With vdW-DF-cx, we obtain for In2Al3As3Bi2 [Imm2] a theoretical band gap of 0.00 eV. Calculations on TiMoNbIr [F4̄3m] (with the lattice vectors of TiTaNbIr) with HSE06 yield a theoretical band gap of 0.00 eV. Calculations on half-Heusler MgPtSb with HISS yield a theoretical band gap of 0.00 eV. With RS-DDH, we obtain for Sr2ZnS2F2 [P-4m2] a theoretical band gap of 4.46 eV. Experiment gives NaInS2 (R-3m) a band gap of 2.3 eV. Calculations on NaInS₂ [R3m] with PBEsol yield a theoretical band gap of 1.81 eV. With optB86b-vdW, we obtain for Zr₂CoSi₂ [C2/m] (under uniaxial strain of +1.6% in the [010] direction) a theoretical band gap of 0.00 eV. Calculations on BaMgHg₂Al₂ [P3̄m1] (with the lattice vectors of BaMgAu₂Al₂) with HISS+SOC yield a theoretical band gap of 0.00 eV. With HSE06, we obtain for MgNi2Ga [P4/mmm] (on the lattice of MgPt2Ga) a theoretical band gap of 0.00 eV.